BaCaAsF [P4/nmm, no. 129] by TASK -> theoretical direct gap Eg,dir 2.775 eV
CsKS (100) [P4/nmm, no. 129], 10.1 Å thick layer by DFT-HSE06 -> theoretical direct gap Eg,dir 2.519 eV
ordered Hg₀.₄Zn₀.₆Te [R3m, no. 160] by DFT-HSE06 -> theoretical direct gap Eg,dir 0.935 eV
YClBr₂ [C2/m, no. 12], two-dimensional structure, 5 layers thick by optPBE-vdW -> theoretical direct gap Eg,dir 3.875 eV
SnGe₄C (100) [I4̄m2, no. 119], H-terminated 3.8 Å slab by DFT (LDA) (remark: doubtful: the gap is so narrow that the bands may be crossed or inverted) -> theoretical direct gap Eg,dir 0.139 eV
Sr₂Zn₃O₅, slab cut parallel to the (010) plane, ≈8-Å-thick layer, indices in the ordered crystal's lattice basis by sX-LDA -> theoretical direct gap Eg,dir 3.086 eV
ordered Hf₀.₇₅Ti₀.₂₅S₀.₇₅Se₁.₂₅ [Pm, no. 6], two-dimensional structure, 1L by HSE06+D3(BJ) -> theoretical direct gap Eg,dir 1.008 eV, harmonic average of the effective mass of holes over crystal directions 0.192 m_e
Ga₃As₂Sb (101̄0) [P31m, no. 157], 18.5 Å thick layer by rSCAN -> theoretical direct gap Eg,dir 0.739 eV
LiTl₂GaF₆ (112̄0) [P3̄m1, no. 164], 8.8 Å thick layer by HSEsol -> theoretical direct gap Eg,dir 6.067 eV
KLi₂AcBi₂ [P3̄m1, no. 164] by DFT-r2SCAN -> theoretical direct gap Eg,dir 1.323 eV
tetragonal potassium tetrahydridoborate (001), 6.5 Å thick layer by DFT-HSE06 -> theoretical direct gap Eg,dir 6.891 eV
Ba2SnTe3 [C2/c], (001) surface, 9.0 Å film by DFT-r2SCAN -> theoretical direct gap Eg,dir 2.069 eV